First-principles data

Within DFT (r2SCAN), Ti_V (site 4 of 4) in V₁₅Rh (Pm-3m) (substitution level 1/30) is found to have a density of states within about 0.4 eV of the Fermi energy of 1.390 states/eV per atom.
Within rVV10, Mg_Sb in BiSbAs₂ (R3m) (substitution level 1/7) is found to have a density of states within about 0.4 eV of the Fermi energy of 0.205 states/eV per atom.
Within DFT-PBEsol, Zr₆MnSnPb (P-6) is found to have a density of states within about 0.4 eV of the Fermi energy of 1.033 states/eV per atom, a Hill-averaged shear modulus GH of 40.63 GPa, an E_VRH of 108.6 GPa, a highest phonon frequency at q = 0 for the cell used in the calculation of 207.4 cm⁻¹, an energy of mixing ΔE_mix (reference states: Zr₆MnSn₂ and Zr₆MnPb₂, both in space group P-62m) of -0.242 meV per atom and a Poisson's ratio (Hill) of 0.337.
Within DFT-PBEsol, Zr_U in USbTe (P4/nmm) (substitution level 1/8) is found to have a density of states within about 0.4 eV of the Fermi energy of 1.944 states/eV per atom, a degree of spin polarisation around EF of 84.58 %, a net magnetic moment of the simulation cell (spin only) of 18.2 Bohr magnetons and a largest single-site spin moment (m_max) of 2.366 Bohr magnetons.
Within HSE03, HfZr₄N (P-1) is found to have a density of states within about 0.4 eV of the Fermi energy of 0.622 states/eV per atom.
Hf₄C₃O (Cmmm) was studied in r2SCAN+SOC, where its density of states within about 0.4 eV of the Fermi energy equals 0.217 states/eV per atom.
Ga substituting for Ge (4-fold site) in La2Ir4Ge3Si (C222) (1 in 9) was studied in TPSS, where its density of states within about 0.4 eV of the Fermi energy equals 0.549 states/eV per atom.
Within DFT-PBEsol, a neutral C interstitial in ZrCd3 (Pm-3m) (32-atom cell) is found to have a density of states within about 0.4 eV of the Fermi energy of 0.638 states/eV per atom.
Within DFT-PBEsol, Y_Fe⁰ (site 1 of 2) in YV₄Fe₈ (I4/mmm) (26-atom supercell) is found to have a density of states within about 0.4 eV of the Fermi energy of 1.272 states/eV per atom, a degree of spin polarisation around EF of -4.53 %, a net magnetic moment of the simulation cell (spin only) of 9.415 Bohr magnetons and a largest single-site spin moment (m_max) of 0.998 Bohr magnetons.
Within hybrid DFT (HSE06), Vac_Ta⁰ in TaWCr₂ (Fm-3m) (32-atom supercell) is found to have a density of states within about 0.4 eV of the Fermi energy of 0.498 states/eV per atom.
1T-TiSe₂ was studied in DFT (r2SCAN), where its density of states within about 0.4 eV of the Fermi energy equals 0.289 states/eV per atom.
Within SCAN+rVV10, Si_Ga in UPtGa (P-62m) (x_Si = 11.1%) is found to have a density of states within about 0.4 eV of the Fermi energy of 1.681 states/eV per atom, a degree of spin polarisation around EF of 74.44 %, a net magnetic moment of the simulation cell (spin only) of 19.49 Bohr magnetons and a largest single-site spin moment (m_max) of 2.126 Bohr magnetons.
Cd substituting for Ga in Ca3GaO (Pm-3m) (1 in 8) was studied in r2SCAN-L, where its density of states within about 0.4 eV of the Fermi energy equals 0.540 states/eV per atom.
LaRh₂Zn₃ (P6/mmm) was studied in r2SCAN+SOC, where its density of states within about 0.4 eV of the Fermi energy equals 0.492 states/eV per atom.
Within DFT (r2SCAN), Ti₄Co₃IrRh₄ (P2/c) is found to have a density of states within about 0.4 eV of the Fermi energy of 0.774 states/eV per atom.
Within DFT (r2SCAN), Vac_Cu⁰ (site 2 of 4) in AuCu₇Sn₈ (P-3m1) (48-atom supercell) is found to have a density of states within about 0.4 eV of the Fermi energy of 0.322 states/eV per atom.